Computed values

At the ωB97X-D3(BJ) level, gaseous MgCp(NEt2)⁻ (doublet, anion of: (cyclopentadienyl)(diethylamido)magnesium) (remark: the ion is at best metastable) shows a zero-point energy of 6.012 eV.
According to ωB97X-D3(BJ), gaseous Pt(OH)(acac)⁺ (doublet, cation of: (acetylacetonato)(hydroxo)platinum) has a zero-point energy of 3.486 eV.
At the ωB97X-D3(BJ) level, gaseous ScEt2(NH2) (name: amidodiethylscandium) shows a zero-point energy of 4.093 eV.
At the ωB97X-D3(BJ) level, gaseous PCl2(hmds)⁻ (doublet, anion of: (bis(trimethylsilyl)amino)dichlorophosphine) shows a zero-point energy of 6.340 eV.
At the ωB97X-D3(BJ) level, gaseous P(NH2)(NHtBu)2 (name: aminobis(tert-butylamino)phosphine) shows a zero-point energy of 8.361 eV.
At the ωB97X-D3(BJ) level, gaseous PdF(acac) (name: (acetylacetonato)fluoropalladium) shows a zero-point energy of 3.159 eV.
According to ωB97X-D3(BJ), gaseous Co(vtms)(CO)(NO) (name: carbonyl(nitrosyl)(vinyltrimethylsilane)cobalt) has a zero-point energy of 4.665 eV.
According to ωB97X-D3(BJ), gaseous Ti(C5Me5)H3⁻ (doublet, anion of: trihydrido(pentamethylcyclopentadienyl)titanium) has a zero-point energy of 6.484 eV.
According to ωB97X-D3(BJ), gaseous Ni(vtms)(CO)3⁻ (doublet, rearranged, anion of: tricarbonyl(vinyltrimethylsilane)nickel) has a zero-point energy of 4.807 eV.
At the ωB97X-D3(BJ) level, gaseous La(NEtMe)2(OH) (name: bis(ethylmethylamido)(hydroxo)lanthanum) shows a zero-point energy of 6.292 eV.
According to ωB97X-D3(BJ), gaseous SeMe(OtBu)⁺ (doublet, cation of: (tert-butoxo)(methyl)selenium) has a zero-point energy of 4.460 eV.
According to ωB97X-D3(BJ), gaseous YCl2(NEt2)⁻ (doublet, rearranged, anion of: dichloro(diethylamido)yttrium) has a zero-point energy of 3.807 eV.